Simulation summary

Task: estimate the DFT-HSE06 result for V_O + N near the interface of a-HfO2 on a-InGa3Zn2O8 (at a depth of 0.7 Å in amorphous InGa3Zn2O8 from interface 1) (remark: one site in one model; the glass itself may hold the carrier; includes a wider rearrangement of the stack; this method missed its lab check).
Answer: transition level above valence band of amorphous InGa3Zn2O8 (+4/+3) 2.02 eV, transition level above valence band of amorphous InGa3Zn2O8 (+3/+2) 2.46 eV, transition level above valence band of amorphous InGa3Zn2O8 (+2/+1) 2.74 eV and transition level above valence band of amorphous InGa3Zn2O8 (+1/-1) 2.75 eV

Q: What does DFT-r2SCAN give for H_i near the a-Al2O3/a-InGa3Zn2O8 interface (host a-InGa3Zn2O8, depth from interface 2: 5.5 Å, bonded neighbors: 1 O at q = +1, 2 Ga at q = -1) (remark: one site in one model; one charge is only metastable; the glass itself may hold the carrier; the same calculation in HSE06 missed its lab check)?
A: The transition level above valence band of amorphous InGa3Zn2O8 (+1/-1) is 2.67 eV.